When tetragonal Hf₄MoGe₃ (I4/mcm) is calculated with PET-MAD-S 1.6 (machine-learned potential), the shear modulus (VRH average) is 65.94 GPa, the VRH Young's modulus is 171.3 GPa, the elastic constant C11 is 267.8 GPa, the elastic constant C12 is 99.93 GPa, the elastic constant C13 is 70.17 GPa and the elastic constant C33 is 265.3 GPa.
When Pb4MgSe4Te (R3m) is calculated with GFN1-xTB (tight binding), the shear modulus (VRH average) is 28.28 GPa, the VRH Young's modulus is 75.41 GPa, the Poisson's ratio from the Hill-averaged bulk and shear moduli is 0.334, the longitudinal sound speed in the polycrystalline material is 3.655 km s⁻¹, the aggregate shear-wave velocity V_S is 1.827 km s⁻¹ and the Debye temperature from elastic constants is 207.5 K.
When tetragonal Cs₂ScBr₅ (P4/mmm) (lattice fixed to that of Cs₂ScCl₅) is calculated with GGA-PBEsol, the shear modulus (VRH average) is 10.84 GPa, the VRH Young's modulus is 28.19 GPa, the elastic constant C11 is 37.29 GPa, the elastic constant C12 is 7.13 GPa and the elastic constant C13 is 14.50 GPa.
We ran PET-OMat-S (machine-learned potential) on tetragonal Sr₅CaCd₄ (P4/mmm) and found that its shear modulus (VRH average) is 13.40 GPa, its VRH Young's modulus is 32.79 GPa, its elastic constant C11 is 37.88 GPa, its elastic constant C12 is 11.64 GPa, its elastic constant C13 is 12.91 GPa and its elastic constant C33 is 28.56 GPa.
We ran PET-MAD-S 1.6 (machine-learned potential) on CsAsCl6 (R-3m) and found that its shear modulus (VRH average) is 5.76 GPa, its VRH Young's modulus is 14.68 GPa, its elastic constant C11 is 28.75 GPa, its elastic constant C12 is 5.74 GPa, its elastic constant C13 is -0.04 GPa and its elastic constant C33 is 29.37 GPa.
We ran rVV10 on C24H15F6O8NS8 (P-1) and found that its shear modulus (VRH average) is 10.99 GPa, its VRH Young's modulus is 29.24 GPa and its Poisson's ratio from the Hill-averaged bulk and shear moduli is 0.331.
When hexagonal Y₂SnC (P6₃/mmc) is calculated with PET-OMat-S (machine-learned potential), the shear modulus (VRH average) is 47.96 GPa, the VRH Young's modulus is 118.2 GPa, the elastic constant C11 is 144.8 GPa, the elastic constant C12 is 39.07 GPa, the elastic constant C13 is 36.36 GPa and the elastic constant C33 is 147.4 GPa.
We ran PET-OMat-S (machine-learned potential) on cubic Fe₃Sn (Pm-3n) and found that its shear modulus (VRH average) is 31.24 GPa, its VRH Young's modulus is 85.97 GPa, its elastic constant C11 is 243.1 GPa, its elastic constant C12 is 52.03 GPa, its elastic constant C44 is 11.31 GPa and its Poisson's ratio from the Hill-averaged bulk and shear moduli is 0.376.
When SnSi5N8 (I-4) is calculated with PET-OMAD-S (machine-learned potential), the shear modulus (VRH average) is 108.6 GPa, the VRH Young's modulus is 281.6 GPa, the elastic constant C11 is 323.4 GPa, the elastic constant C12 is 189.9 GPa, the elastic constant C13 is 187.6 GPa and the elastic constant C33 is 303.4 GPa.
When PtPd6Ag (P4/mmm) is calculated with PET-OMat-S (machine-learned potential), the shear modulus (VRH average) is 40.18 GPa, the VRH Young's modulus is 111.4 GPa, the elastic constant C11 is 185.8 GPa, the elastic constant C12 is 153.6 GPa, the elastic constant C13 is 149.8 GPa and the elastic constant C33 is 194.0 GPa.
When rhombohedral Ag₃NbSeTe₃ (R3m) is calculated with MACE-MPA-0+D3(BJ) (machine-learned potential), the shear modulus (VRH average) is 12.07 GPa, the VRH Young's modulus is 31.40 GPa, the elastic constant C11 is 43.49 GPa, the elastic constant C12 is 18.85 GPa, the elastic constant C13 is 18.76 GPa and the elastic constant C33 is 37.18 GPa.
We ran PET-OMat-S (machine-learned potential) on Pb5ZnS2Te4 (Cm) and found that its shear modulus (VRH average) is 5.53 GPa, its VRH Young's modulus is 15.19 GPa, its Poisson's ratio from the Hill-averaged bulk and shear moduli is 0.374, its longitudinal sound speed in the polycrystalline material is 2.014 km s⁻¹, its aggregate shear-wave velocity V_S is 0.902 km s⁻¹ and its Debye temperature from elastic constants is 93.38 K.